Simulation summary

Calculations on a Cl atom (in Cl3Si; bonded to Si; one of 3 alike) of reacted SiHCl3 (split into Cl3Si (on O) and H (on Si)) on dehydrated a-SiO2 (strained, exposed Si sites, 1.4 free OH nm⁻²) (areal coverage of 0.69 per square nanometer) with HSE06 ΔSCF on r²SCAN+rVV10 geometries (remark: its lab check passed, but had no case like this; one small patch, and a learned potential made the glass; the surface is metastable, as it has a lower form; other products may be lower) yield a binding energy Eb of the chlorine 2p3/2 level with respect to the vacuum level of the surface without adsorbates (calibrated to one measured line) of 206.06 eV. Calculations on a Cl atom (bonded to Si of the surface) of reacted ClF3 (split into Cl (on Si) and 3 × F (on Si)) on silicon (100) surface in the 2×1 reconstruction with one chlorine atom bonded to each dimer atom (areal coverage of 0.85 per square nanometer) with HSE06 ΔSCF on r²SCAN+rVV10 geometries (remark: other products may be lower) yield a binding energy Eb of the chlorine 2p3/2 level with respect to the vacuum level of the surface without adsorbates (calibrated to one measured line) of 204.23 eV.